Computed values

Y3Ru2Si3 (Cmcm) by r2SCAN meta-GGA => minimum Ru–Si interatomic distance 2.38 Å, minimum Y–Si interatomic distance 2.89 Å
Na<sub>1.5</sub>Li<sub>1.5</sub>ScF<sub>6</sub> garnet by r2SCAN meta-GGA => minimum Li–F interatomic distance 1.84 Å, minimum Sc–F interatomic distance 2.02 Å, minimum Na–F interatomic distance 2.40 Å
SrC<sub>2</sub> (No. 12) by r2SCAN meta-GGA => shortest C–C distance 1.25 Å, minimum Sr–C interatomic distance 2.76 Å
Tl<sub>2</sub>Te<sub>3</sub>O<sub>7</sub> (No. 2) by r2SCAN meta-GGA => minimum Te–O interatomic distance 1.84 Å, minimum Tl–O interatomic distance 2.48 Å
BiPb<sub>2</sub>Tl<sub>3</sub>Se<sub>6</sub> (No. 12) by r2SCAN+rVV10 => minimum Bi–Se interatomic distance 2.95 Å, minimum Pb–Se interatomic distance 3.02 Å, minimum Tl–Se interatomic distance 3.08 Å
LuNaP<sub>2</sub>Se<sub>6</sub> (No. 163) by r2SCAN+rVV10 => minimum P–Se interatomic distance 2.20 Å, minimum Lu–Se interatomic distance 2.80 Å, minimum Na–Se interatomic distance 3.00 Å
InNaRbI<sub>6</sub> (No. 1) by r2SCAN+rVV10 => minimum In–I interatomic distance 2.72 Å, minimum Na–I interatomic distance 3.09 Å, minimum Rb–I interatomic distance 3.76 Å
Pt<sub>2</sub>MnTi (No. 47) by r2SCAN meta-GGA => minimum Mn–Pt interatomic distance 2.73 Å, minimum Ti–Pt interatomic distance 2.75 Å
Al<sub>2</sub>Ga<sub>5</sub> (No. 127) by r2SCAN meta-GGA => minimum Ga–Al interatomic distance 2.78 Å
Al<sub>4</sub>CoFe<sub>3</sub> (No. 123) by r2SCAN meta-GGA => minimum Co–Al interatomic distance 2.44 Å, minimum Fe–Al interatomic distance 2.56 Å
InBaLiSb<sub>2</sub> (No. 119) by r2SCAN+rVV10 => minimum In–Sb interatomic distance 2.88 Å, minimum Li–Sb interatomic distance 2.88 Å, minimum Ba–Sb interatomic distance 3.69 Å
WMn<sub>2</sub>Ge (No. 47) by r2SCAN meta-GGA => minimum Mn–Ge interatomic distance 2.63 Å, minimum Mn–W interatomic distance 2.66 Å
Ag8TeCl6 (R-3) by r2SCAN meta-GGA => minimum Ag–Cl interatomic distance 2.61 Å, minimum Ag–Te interatomic distance 2.84 Å
Tl2PaTaO6 (Fm-3m) by r2SCAN meta-GGA => minimum Ta–O interatomic distance 2.00 Å, minimum Pa–O interatomic distance 2.20 Å, minimum Tl–O interatomic distance 2.98 Å
Sr<sub>3</sub>Ge<sub>2</sub>As<sub>4</sub> (No. 15) by r2SCAN+rVV10 => minimum Ge–As interatomic distance 2.39 Å, minimum Sr–As interatomic distance 3.13 Å
Sn<sub>3</sub>ZnLa<sub>5</sub> (No. 193) by r2SCAN meta-GGA => minimum La–Zn interatomic distance 3.19 Å, minimum La–Sn interatomic distance 3.28 Å, shortest La–La distance 3.45 Å